First-principles data

According to r²SCAN+rVV10, the etch step (*Si)2(*SiH)SiI + I2(g) → (*Si)(*SiH)SiI2 + *SiI (I2 breaking the Si-Si back bond) on dimerized Si(100)-(2×1) with one terminal Si-H bond per dimer atom (simulation cell of 1.18 nm²) has a Δμ⊥ per cell (initial surface → adsorbed products, outward positive) of -0.10 e Å.